Task: estimate the PBEsol result for TiO2 in the rutile structure with Dy on 1 of the Ti sites and F on 1 of the O sites in 8 formula units (lowest arrangement found, stress-free, space group Cm, the ideal rutile cell's axes a ≤ b, single domain at 0 K and fixed strain) (remark: the same calculation in r2SCAN+rVV10 missed its lab check; undoped rutile TiO2 comes out much too soft).
Answer: lowest principal static dielectric constant 24.6, middle eigenvalue of the static dielectric tensor 60.8 and largest principal component of the total (electronic + ionic) static dielectric tensor 98.1

Q: What does r2SCAN+rVV10 with PBEsol's Born charges and ε∞ give for a rock-salt MgO supercell with 1 of its 16 Mg atoms replaced by Be ((111) film at +2% biaxial strain, space group Cm, pseudocubic axes a ≤ b ≤ c, single domain at 0 K and fixed strain) (remark: this method missed its lab check; r2SCAN+rVV10 misses the rise in permittivity seen in real (Be,Mg)O films)?
A: The lowest principal static dielectric constant is 10.2, the middle eigenvalue of the static dielectric tensor is 10.5 and the largest principal component of the total (electronic + ionic) static dielectric tensor is 10.7.

Task: estimate the LDA result for Ca2ZrO4 in the Ruddlesden-Popper structure (stress-free, space group Pbca, the ideal Ruddlesden-Popper cell's axes a ≤ b, single domain at 0 K and fixed strain).
Answer: lowest principal static dielectric constant 15.3, middle eigenvalue of the static dielectric tensor 22.1 and largest principal component of the total (electronic + ionic) static dielectric tensor 22.9

Task: estimate the LDA result for a (100) superlattice of rutile TiO2 and GeO2 (5 and 1 cation planes in turn, stress-free, space group P2/m, the ideal rutile cell's axes, single domain at 0 K and fixed strain) (remark: the same calculation in r2SCAN+rVV10 missed its lab check; undoped rutile TiO2 comes out much too soft).
Answer: lowest principal static dielectric constant 57.4, middle eigenvalue of the static dielectric tensor 87.4 and largest principal component of the total (electronic + ionic) static dielectric tensor 218

Task: estimate the PBEsol result for anatase-phase TiO2 in which 1 Be and 1 W replace Ti atoms in a cell of 8 formula units (lowest arrangement found, stress-free, space group P1, the ideal anatase cell's axes a ≤ b, single domain at 0 K and fixed strain) (remark: the same calculation in r2SCAN+rVV10 missed its lab check; the cell is polar, so this may be a frozen ferroelectric's response).
Answer: lowest principal static dielectric constant 23.8, middle eigenvalue of the static dielectric tensor 45.9 and largest principal component of the total (electronic + ionic) static dielectric tensor 47.7

Q: What does r2SCAN+rVV10 with PBEsol's Born charges and ε∞ give for TiO2 in the rutile structure with La on 1 of the Ti sites and H on 1 of the interstitial sites in 8 formula units (lowest arrangement found, stress-free, space group P1, the ideal rutile cell's axes a ≤ b, single domain at 0 K and fixed strain) (remark: this method missed its lab check; the rutile cell is partly reconstructed; undoped rutile TiO2 comes out much too soft)?
A: The lowest principal static dielectric constant is 15.7, the middle eigenvalue of the static dielectric tensor is 50.1 and the largest principal component of the total (electronic + ionic) static dielectric tensor is 54.7.

Task: estimate the LDA result for rutile-phase TiO2 with 1 substitutional Sn on the Ti sublattice per 8-formula-unit supercell ((110) film at +2% biaxial strain, space group Cm, the ideal rutile cell's axes a ≤ b, single domain at 0 K and fixed strain) (remark: the same calculation in r2SCAN+rVV10 missed its lab check; the cell is polar, so this may be a frozen ferroelectric's response; undoped rutile TiO2 comes out much too soft).
Answer: lowest principal static dielectric constant 86.9, middle eigenvalue of the static dielectric tensor 128 and largest principal component of the total (electronic + ionic) static dielectric tensor 432

Task: estimate the PBEsol result for the perovskite compound SrZrO3 ((111) film at 0% biaxial strain, space group Pnma, pseudocubic axes a ≤ b ≤ c, single domain at 0 K and fixed strain) (remark: not checked against measurements).
Answer: lowest principal static dielectric constant 34.9, middle eigenvalue of the static dielectric tensor 38.1 and largest principal component of the total (electronic + ionic) static dielectric tensor 39.7

Q: What does r2SCAN+rVV10 with PBEsol's Born charges and ε∞ give for perovskite SrTiO3:Ba (1 Ba_Sr per 4 f.u.) ((001) film at +1% biaxial strain, space group Pmm2, pseudocubic axes a ≤ b, single domain at 0 K and fixed strain) (remark: this method missed its lab check; for one orientation of the dopants; the cell is polar, so this may be a frozen ferroelectric's response; omits the quantum motion that keeps real SrTiO3 non-polar)?
A: The lowest principal static dielectric constant is 52.1, the middle eigenvalue of the static dielectric tensor is 101 and the largest principal component of the total (electronic + ionic) static dielectric tensor is 220.

Task: estimate the r2SCAN+rVV10 with PBEsol's Born charges and ε∞ result for the rutile polymorph of TiO2 ((110) film at -2% biaxial strain, space group Imma, the ideal rutile cell's axes a ≤ b, single domain at 0 K and fixed strain) (remark: this method missed its lab check; undoped rutile TiO2 comes out much too soft).
Answer: lowest principal static dielectric constant 59.9, middle eigenvalue of the static dielectric tensor 122 and largest principal component of the total (electronic + ionic) static dielectric tensor 137

Task: estimate the PBEsol result for Al-substituted rutile TiO2 (16-f.u. supercell, 2 Al_Ti, 1 oxygen vacancy) (lowest arrangement found, (101) film at -2% biaxial strain, space group P1, the ideal rutile cell's axes, single domain at 0 K and fixed strain) (remark: the same calculation in r2SCAN+rVV10 missed its lab check; the rutile cell can't hold a distortion that may lower it; a very soft mode makes the permittivity uncertain normal to the film; functionals disagree over twofold along one direction; for one orientation of the dopants; the cell is polar, so this may be a frozen ferroelectric's response; undoped rutile TiO2 comes out much too soft).
Answer: lowest principal static dielectric constant 64.9, middle eigenvalue of the static dielectric tensor 107 and largest principal component of the total (electronic + ionic) static dielectric tensor 770

Task: estimate the PBEsol result for TiO2 in the rutile structure with Zn on 1 of the Ti sites and H on 2 of the interstitial sites in 8 formula units (lowest arrangement found, stress-free, space group Cm, the ideal rutile cell's axes a ≤ b, single domain at 0 K and fixed strain) (remark: the same calculation in r2SCAN+rVV10 missed its lab check; undoped rutile TiO2 comes out much too soft).
Answer: lowest principal static dielectric constant 40.8, middle eigenvalue of the static dielectric tensor 45.7 and largest principal component of the total (electronic + ionic) static dielectric tensor 96.5

Q: What does r2SCAN+rVV10 with PBEsol's Born charges and ε∞ give for Y-substituted rutile TiO2 (16-f.u. supercell, 2 Y_Ti, 1 oxygen vacancy) (lowest arrangement found, stress-free, space group P1, the ideal rutile cell's axes a ≤ b, single domain at 0 K and fixed strain) (remark: this method missed its lab check; the rutile cell is partly reconstructed; the rutile cell can't hold a distortion that may lower it; the cell is polar, so this may be a frozen ferroelectric's response; undoped rutile TiO2 comes out much too soft)?
A: The lowest principal static dielectric constant is 35.4, the middle eigenvalue of the static dielectric tensor is 81.0 and the largest principal component of the total (electronic + ionic) static dielectric tensor is 138.

Q: What does PBEsol give for Sr5Ti4O13 in the Ruddlesden-Popper structure ((001) film at -1% biaxial strain, space group Ccce, the ideal Ruddlesden-Popper cell's axes a ≤ b, single domain at 0 K and fixed strain) (remark: the same calculation in r2SCAN+rVV10 missed its lab check)?
A: The lowest principal static dielectric constant is 61.9, the middle eigenvalue of the static dielectric tensor is 200 and the largest principal component of the total (electronic + ionic) static dielectric tensor is 215.

Q: What does r2SCAN+rVV10 with PBEsol's Born charges and ε∞ give for Al-substituted rutile TiO2 (16-f.u. supercell, 2 Al_Ti, 1 oxygen vacancy) (lowest arrangement found, (101) film clamped to the lattice of SnO2, space group P1, the ideal rutile cell's axes, single domain at 0 K and fixed strain) (remark: this method missed its lab check; the rutile cell can't hold a distortion that may lower it; for one orientation of the dopants; undoped rutile TiO2 comes out much too soft)?
A: The lowest principal static dielectric constant is 28.7, the middle eigenvalue of the static dielectric tensor is 81.9 and the largest principal component of the total (electronic + ionic) static dielectric tensor is 355.

Q: What does LDA give for rutile-structured TiO2 with Ti-site co-substitution of 1 Ga and 1 V per 8-f.u. supercell (lowest arrangement found, stress-free, space group P1, the ideal rutile cell's axes a ≤ b, single domain at 0 K and fixed strain) (remark: the same calculation in r2SCAN+rVV10 missed its lab check; the cell is polar, so this may be a frozen ferroelectric's response; undoped rutile TiO2 comes out much too soft)?
A: The lowest principal static dielectric constant is 52.5, the middle eigenvalue of the static dielectric tensor is 66.2 and the largest principal component of the total (electronic + ionic) static dielectric tensor is 79.5.

Q: What does r2SCAN+rVV10 with PBEsol's Born charges and ε∞ give for the perovskite compound CaTiO3 ((110) film at 0% biaxial strain, space group P-1, pseudocubic axes a ≤ b, single domain at 0 K and fixed strain) (remark: this method missed its lab check; functionals disagree over twofold along one direction; r2SCAN+rVV10 overestimates undoped CaTiO3's permittivity)?
A: The lowest principal static dielectric constant is 287, the middle eigenvalue of the static dielectric tensor is 401 and the largest principal component of the total (electronic + ionic) static dielectric tensor is 650.

Task: estimate the r2SCAN+rVV10 with PBEsol's Born charges and ε∞ result for perovskite CaTiO3 with 3 Zr for Ti in 8 formula units (one quasi-random cell, stress-free, space group P1, pseudocubic axes a ≤ b ≤ c, single domain at 0 K and fixed strain) (remark: this method missed its lab check; the cell is polar, so this may be a frozen ferroelectric's response; r2SCAN+rVV10 overestimates undoped CaTiO3's permittivity).
Answer: lowest principal static dielectric constant 45.8, middle eigenvalue of the static dielectric tensor 75.8 and largest principal component of the total (electronic + ionic) static dielectric tensor 88.3

Task: estimate the LDA result for TiO2 (anatase, 16 f.u.) with 2 of the Ti sites occupied by Nd and 1 of the O sites vacant (lowest arrangement found, stress-free, space group P1, the ideal anatase cell's axes a ≤ b, single domain at 0 K and fixed strain) (remark: the same calculation in r2SCAN+rVV10 missed its lab check; a very soft mode makes the permittivity uncertain along one axis; functionals disagree over twofold along one direction; the cell is polar, so this may be a frozen ferroelectric's response).
Answer: lowest principal static dielectric constant 21.7, middle eigenvalue of the static dielectric tensor 31.8 and largest principal component of the total (electronic + ionic) static dielectric tensor 126

Task: estimate the PBEsol result for (Y, Al) co-substituted perovskite SrTiO3 (1 Y on Sr sites and 1 Al on Ti sites per 8 formula units) (one quasi-random cell, stress-free, space group P1, pseudocubic axes a ≤ b ≤ c, single domain at 0 K and fixed strain) (remark: the same calculation in r2SCAN+rVV10 missed its lab check; the cell is polar, so this may be a frozen ferroelectric's response; omits the quantum motion that keeps real SrTiO3 non-polar).
Answer: lowest principal static dielectric constant 80.8, middle eigenvalue of the static dielectric tensor 112 and largest principal component of the total (electronic + ionic) static dielectric tensor 186

Q: What does PBEsol give for a (111) SrTiO3/SrZrO3 perovskite SL (2 and 2 cation planes in turn, stress-free, space group Pc, pseudocubic axes a ≤ b ≤ c, single domain at 0 K and fixed strain) (remark: the same calculation in r2SCAN+rVV10 missed its lab check; omits the quantum motion that keeps real SrTiO3 non-polar)?
A: The lowest principal static dielectric constant is 89.8, the middle eigenvalue of the static dielectric tensor is 151 and the largest principal component of the total (electronic + ionic) static dielectric tensor is 227.

Q: What does r2SCAN+rVV10 with PBEsol's Born charges and ε∞ give for rutile TiO2 with 1 Ge for Ti in 8 formula units ((001) film at 0% biaxial strain, space group C2/m, the ideal rutile cell's axes a ≤ b, single domain at 0 K and fixed strain) (remark: this method missed its lab check; undoped rutile TiO2 comes out much too soft)?
A: The lowest principal static dielectric constant is 116, the middle eigenvalue of the static dielectric tensor is 137 and the largest principal component of the total (electronic + ionic) static dielectric tensor is 154.

Q: What does r2SCAN+rVV10 with PBEsol's Born charges and ε∞ give for a superlattice of alternating rutile TiO2 and SnO2 layers in the (110) orientation (2 and 2 cation planes in turn, stress-free, space group P-1, the ideal rutile cell's axes a ≤ b, single domain at 0 K and fixed strain) (remark: this method missed its lab check; undoped rutile TiO2 comes out much too soft)?
A: The lowest principal static dielectric constant is 19.6, the middle eigenvalue of the static dielectric tensor is 22.7 and the largest principal component of the total (electronic + ionic) static dielectric tensor is 106.

Q: What does PBEsol give for rutile-phase TiO2 with 4 substitutional Ge on the Ti sublattice per 8-formula-unit supercell (one quasi-random cell, stress-free, space group Cm, the ideal rutile cell's axes a ≤ b, single domain at 0 K and fixed strain) (remark: the same calculation in r2SCAN+rVV10 missed its lab check; the cell is polar, so this may be a frozen ferroelectric's response; undoped rutile TiO2 comes out much too soft)?
A: The lowest principal static dielectric constant is 38.8, the middle eigenvalue of the static dielectric tensor is 44.7 and the largest principal component of the total (electronic + ionic) static dielectric tensor is 46.2.

Q: What does PBEsol give for Ruddlesden-Popper Sr4Ti3O10 with 1 Zr for Ti in 2 formula units (stress-free, space group C2/m, the ideal Ruddlesden-Popper cell's axes a ≤ b, single domain at 0 K and fixed strain) (remark: the same calculation in r2SCAN+rVV10 missed its lab check)?
A: The lowest principal static dielectric constant is 50.4, the middle eigenvalue of the static dielectric tensor is 255 and the largest principal component of the total (electronic + ionic) static dielectric tensor is 271.

Q: What does r2SCAN+rVV10 with PBEsol's Born charges and ε∞ give for rutile-structured TiO2 with O-site co-substitution of 1 N and 1 F per 8-f.u. supercell (lowest arrangement found, stress-free, space group Cm, the ideal rutile cell's axes a ≤ b, single domain at 0 K and fixed strain) (remark: this method missed its lab check; undoped rutile TiO2 comes out much too soft)?
A: The lowest principal static dielectric constant is 87.7, the middle eigenvalue of the static dielectric tensor is 111 and the largest principal component of the total (electronic + ionic) static dielectric tensor is 164.

Task: estimate the r2SCAN+rVV10 with PBEsol's Born charges and ε∞ result for the perovskite compound LaAlO3 ((001) film at +2% biaxial strain, space group Imma, pseudocubic axes a ≤ b, single domain at 0 K and fixed strain) (remark: not checked against measurements).
Answer: lowest principal static dielectric constant 24.0, middle eigenvalue of the static dielectric tensor 28.7 and largest principal component of the total (electronic + ionic) static dielectric tensor 34.9

Q: What does PBEsol give for a superlattice of alternating rutile TiO2 and ZrO2 layers in the (001) orientation (2 and 1 cation planes in turn, stress-free, space group C2/c, the ideal rutile cell's axes a ≤ b, single domain at 0 K and fixed strain) (remark: the same calculation in r2SCAN+rVV10 missed its lab check; the rutile cell can't hold a distortion that may lower it; undoped rutile TiO2 comes out much too soft)?
A: The lowest principal static dielectric constant is 107, the middle eigenvalue of the static dielectric tensor is 112 and the largest principal component of the total (electronic + ionic) static dielectric tensor is 171.

Q: What does PBEsol give for the rutile polymorph of TiO2 ((101) film strained 25% of the way to the lattice of RhO2, space group P21/c, the ideal rutile cell's axes, single domain at 0 K and fixed strain) (remark: the same calculation in r2SCAN+rVV10 missed its lab check; a very soft mode makes the permittivity uncertain normal to the film; functionals disagree over twofold along one direction; its symmetry isn't settled; undoped rutile TiO2 comes out much too soft)?
A: The lowest principal static dielectric constant is 336, the middle eigenvalue of the static dielectric tensor is 392 and the largest principal component of the total (electronic + ionic) static dielectric tensor is 1050.

Task: estimate the LDA result for Lu-substituted rutile TiO2 (16-f.u. supercell, 2 Lu_Ti, 1 oxygen vacancy) (lowest arrangement found, stress-free, space group P1, the ideal rutile cell's axes a ≤ b, single domain at 0 K and fixed strain) (remark: the same calculation in r2SCAN+rVV10 missed its lab check; the rutile cell can't hold a distortion that may lower it; a very soft mode makes the permittivity uncertain along one axis; the cell is polar, so this may be a frozen ferroelectric's response; undoped rutile TiO2 comes out much too soft).
Answer: lowest principal static dielectric constant 37.1, middle eigenvalue of the static dielectric tensor 86.3 and largest principal component of the total (electronic + ionic) static dielectric tensor 243

Q: What does r2SCAN+rVV10 with PBEsol's Born charges and ε∞ give for rutile-structured TiO2 with Ti-site co-substitution of 2 La and 1 Mo per 8-f.u. supercell (lowest arrangement found, stress-free, space group P1, the ideal rutile cell's axes a ≤ b, single domain at 0 K and fixed strain) (remark: this method missed its lab check; the rutile cell is partly reconstructed; the cell is polar, so this may be a frozen ferroelectric's response; undoped rutile TiO2 comes out much too soft)?
A: The lowest principal static dielectric constant is 15.1, the middle eigenvalue of the static dielectric tensor is 21.4 and the largest principal component of the total (electronic + ionic) static dielectric tensor is 72.3.

Q: What does LDA give for perovskite BaTiO3 with 1 Y for Ti and 1 Nb for Ti in 8 formula units (lowest arrangement found, stress-free, space group Cm, pseudocubic axes a ≤ b ≤ c, single domain at 0 K and fixed strain) (remark: the same calculation in r2SCAN+rVV10 missed its lab check; the cell is polar, so this may be a frozen ferroelectric's response)?
A: The lowest principal static dielectric constant is 26.7, the middle eigenvalue of the static dielectric tensor is 56.6 and the largest principal component of the total (electronic + ionic) static dielectric tensor is 82.0.